First-principles data

- LaZr3F15 [R3m]: r2SCAN shifted to the HSE06 gap RI at 589 nm (polarization ⊥ c) 1.54, refractive index at 589 nm for light polarized along c 1.55